| Compound | Space group | System | Theory | Result |
|---|---|---|---|---|
| Lu2Pt | Pnma | (010) surface, 6.9 Å film | r²SCAN+SOC | computed band gap 0.00 eV |
| Ag<sub>3</sub>In<sub>5</sub>Sn | Cm, No. 8 | neutral Ag vacancy defect (VAg) (next to 2 Ag, 6 In and 2 Sn), 27 atoms/cell | LDA | density of states within about 0.4 eV of the Fermi level 0.414 states/eV per atom |
| Ta4Ga2C | Pbam | - | PBEsol | density of states within about 0.4 eV of the Fermi level 0.500 states/eV per atom; shear modulus (Hill average) 115.9 GPa; Young's modulus (Hill average) 291.5 GPa; Poisson's ratio (Hill average) 0.258; longitudinal speed of sound in a polycrystal 5.148 km/s; transverse speed of sound in a polycrystal 2.940 km/s |
| PuO | R-3m, No. 166 | neutral Pu vacancy defect (VPu), supercell size: 28 atoms, chemical potential limit: Pu-rich | PBEsol | formation energy 2.54 eV |